## a free-standing (112) film of 8 cation layers cut from tetragonal (P42/nmc) Hf0.5Zr0.5O2, indexed on a 3.6 × 3.6 × 5.2 Å cell, Hf and Zr in alternate planes, with 1 × (O replaced by NH) on each face per 37 Å² cell
HSE06 on r2SCAN+rVV10 geometries results
remark: not checked against measurements; it may have no barrier to the lower form; rough, as the bare film leaves this phase; only metastable
energy of reaction of the bare film with NH₃ to release H₂O, per O replaced by NH (exothermic if negative): 1.188 eV